Computed values

r2SCAN meta-GGA run on GaNbO4 [C2/m, monoclinic], +1.5% biaxial strain in the (001) plane, other dimensions held finished: lowest ω_opt(Γ) (< 0 if imaginary) = 102.7 cm-1, relative permittivity ε_r (electronic contribution, averaged over directions) = 4.245, orientationally averaged refractive index in the long-wavelength limit = 2.060
PET-OMat-S (machine-learned potential) run on Ba4Pt2ZnCuSb4 [Imm2, orthorhombic], -3% uniaxial strain along [001] finished: lowest ω_opt(Γ) (< 0 if imaginary) = 38.45 cm-1